PBEsol predicts that ScGa3Al2N6 in P-4m2 has a mean electron mass of 0.28 electron masses.
LDA predicts that Na2AgTlCl6 in R3 has a mean electron mass of 0.48 electron masses.
PBEsol predicts that BiCuHfS4 in Imma (remark: doubtful: the gap is so narrow that the bands may be inverted) has a mean electron mass of 0.30 electron masses.
r²SCAN predicts that Cs2CaBrClI2 in Immm has a mean electron mass of 0.48 electron masses.
PBEsol gives Cs4BeSb2 in R-3m a mean electron mass of 0.29 electron masses.
r2SCAN+D3(BJ) gives Sn2TiS3Se3 in P3m1 a mean electron mass of 0.85 electron masses.
vdW-DF-C09 gives InGaS2Se in Cm a mean electron mass of 0.18 electron masses.
LDA predicts that potassium hexaiodotellurate(IV) (K2TeI6) in Fm-3m has a mean electron mass of 0.25 electron masses.
PBEsol predicts that CaZn2O3 in Immm has a mean electron mass of 0.27 electron masses.
TASK predicts that Mg2CuInSe4 in I-42m has a mean electron mass of 0.23 electron masses.
LDA predicts that TiHf2O6 in P-31m (remark: doubtful) has a mean electron mass of 1.30 electron masses.
r2SCAN+D3(BJ)-ATM predicts that Ba4P2ClBr in P2/m (remark: doubtful) has a mean electron mass of 0.47 electron masses.
MS-B86bl gives Mg3STe2 in P-3m1 a mean electron mass of 0.26 electron masses.
PBEsol predicts that CsClF6 in R-3m (remark: doubtful) has a mean electron mass of 2.51 electron masses.
WC+SOC gives AgAlTe2 in P-4m2 a mean electron mass of 0.07 electron masses.
PBEsol predicts that MgPbF6 in Fm-3m has a mean electron mass of 0.59 electron masses.
OFR2 predicts that NbVO5 in Pmn2_1 has a mean electron mass of 1.47 electron masses.
r²SCAN gives AgAlSnTe4 in I-4 a mean electron mass of 0.40 electron masses.
SCAN+rVV10 gives Cs2Na2PoTe in Imma a mean electron mass of 0.22 electron masses.
TASK gives Zn4SeS3Cl4 in P1 a mean electron mass of 1.07 electron masses.
r2SCAN+D3(BJ)+SOC predicts that K5CuSbAs in R3m has a mean electron mass of 0.24 electron masses.
LAK predicts that YScAlN3 in P3m1 (+1% uniaxial strain along [0001]) has a mean electron mass of 0.34 electron masses.
MS-PBEl gives Pb3Zn2Se5 in R3m a mean electron mass of 0.19 electron masses.
r²SCAN predicts that CaMg2AsBi in P3m1 (remark: doubtful) has a mean electron mass of 0.13 electron masses.
PBEsol predicts that CdSb2 in Pna2_1 has a mean electron mass of 0.11 electron masses.
PBEsol gives CaBaTi2O6 in Amm2 (remark: doubtful) a mean electron mass of 0.71 electron masses.
optB86b-vdW predicts that GaAl2BAs4 in R3m (remark: doubtful: the gap is so narrow that the bands may be inverted) has a mean electron mass of 0.09 electron masses.
PBEsol gives Ti4Pt3NiGe4 in R3m a mean electron mass of 2.12 electron masses.
r2SCAN+D3(BJ) predicts that Ag3AlGa2S6 in P31m has a mean electron mass of 0.38 electron masses.
PBEsol gives BaGa2As2O7 in R32 a mean electron mass of 1.76 electron masses.
LDA gives LiLa2AuO2Se2 in P-4m2 a mean electron mass of 0.25 electron masses.
PBEsol gives Na2SrBr4 in C2/m a mean electron mass of 0.33 electron masses.